We ran r²SCAN+rVV10 on a shorted capacitor of wurtzite Al0.67Sc0.33N (0001) between Mo(110) electrodes (8 cation planes thick, ordered alloy with zigzag chains of the rarer cation, bcc Mo strained to fit the film, abrupt single-domain model, with 1/3 H added for each outermost cation at its top interface, polarized away from the top interface, at the interface that the polarization points away from) (remark: not checked against measurements) and found that its number of contacts from film Al to electrode Mo, normalized by interface area is 13.3 per nm², its minimum d(Al–Mo) across the interface (film Al, electrode Mo) is 2.75 angstrom, its average Al(film)–Mo(electrode) contact distance is 3.00 angstrom, its number of contacts from film Sc to electrode Mo, normalized by interface area is 12.1 per nm², its minimum d(Sc–Mo) across the interface (film Sc, electrode Mo) is 2.77 angstrom and its average Sc(film)–Mo(electrode) contact distance is 3.23 angstrom.